r2SCAN predicts that Y5Ru4Sn (space group P4/mmm) has a CIE 1976 lightness of 74, an a* (CIELAB colour) of 5, a CIELAB yellow-blue coordinate b* of 4 and a chroma (C*_ab) of 7.
r2SCAN predicts that MgYGe (space group I4/mmm, no. 139) has a (ρλ)_max (worst transport axis) of 49.5 ×10⁻¹⁶ Ω m².
r2SCAN predicts that YbH2 (space group Pnma) has a computed min. direct gap (incl. SOC) of 0.18 eV.
r2SCAN predicts that Rh2Ga5 (space group C2/c) has a free-carrier plasma frequency of 3.08 eV, a root-mean-square Fermi velocity of 5.03 ×10⁵ m/s, a ρ·λ of 30.3 ×10⁻¹⁶ Ω m², a minimum plasma frequency of 2.46 eV, a Drude plasma energy (maximum over directions) of 3.98 eV and a figure of merit ρλ along the optimal transport axis of 21.3 ×10⁻¹⁶ Ω m².
r2SCAN predicts that Zr6MoRu5 (space group Cmmm) has a C44 of 63.7 GPa, a C55 of 64.5 GPa and a C66 of 128 GPa.
r²SCAN+rVV10 predicts that the 155Gd Mössbauer resonance in GdCl4 (space group C2/m, no. 12) has an isomer shift δ at the Gd site referred to a source embedded in SmPd3 of 0.54 mm/s, a nuclear quadrupole coupling constant of gadolinium of -2.65 mm/s, a V_zz(Gd) of -6.03 ×10²¹ V/m² and a η of the EFG at Gd of 0.84.
r2SCAN gives GaMnY2C (space group P4/mmm, no. 123) an average on-site plus induced spin moment μ_s per Mn of 3.37 Bohr magnetons.
r2SCAN gives SnAl7Ba2 (space group P-4m2, no. 115) an Im ε_inter at ħω = 3 eV of 16 and an Im ε_inter at ħω = 5 eV of 4.2.
r²SCAN+U gives V2CoRaNa2O8 (space group P-3, no. 147) a magnitude of the spin contribution to the cobalt magnetic moment in the presence of SOC of 2.62 Bohr magnetons and a spin contribution to the total magnetic moment with SOC of 3.00 μB per formula unit.
r²SCAN+rVV10 predicts that Sn6SbTe3Se2 (space group C2/m) has a computed E_g (with SOC) of 0.00 eV.
r2SCAN predicts that RuSrPF (space group P4/nmm, no. 129) (remark: metallic, and in good metals electrons carry most of the heat) has a B/G of 1.88, a speed of sound (longitudinal) of 5.32 km/s, a shear sound velocity of 2.96 km/s, an average speed of sound of 3.30 km/s, a Debye temperature (Θ_D) of 379 K and a lower limit of lattice thermal conductivity of 0.93 W m-1 K-1.
HSE06 predicts that Ba2US5H (space group Cmc21, no. 36) has a computed minimum direct band gap of 2.36 eV.